First-principles data

At the PET-OMat-S (machine-learned potential) level, RbCsSe [P4_2/mmc] shows a bulk modulus B of 13 GPa. At the r2SCAN+SOC level, PtSnS2Te2 [P3m1] shows a density of states within about 0.2 eV of the Fermi energy of 0.335 states/eV per atom. At the HSE level, Sc4B2SbTe [P-6m2] (same cell size and shape as Sc4C2SbTe) shows a calculated energy band gap of 0.0 eV. According to LDA (VWN), BeZn2Se2Te [P3m1] has a calculated direct band gap of 1.136 eV. At the HSE level, Cd3MnSe4 [P-42m] shows a calculated energy band gap of 1.8 eV. At the BEEF-vdW level, B19 RhMo [Pmma] (remark: without LO-TO splitting) shows a top zone-centre optical mode of 212 1/cm. At the SevenNet-0 (machine-learned potential) level, InCuNb4 [I422] (remark: without LO-TO splitting) shows a top zone-centre optical mode of 219 1/cm. At the SCAN+rVV10 level, Ga2InAlO6 [Cm] shows a ΔHf of -2.3 eV atom⁻¹.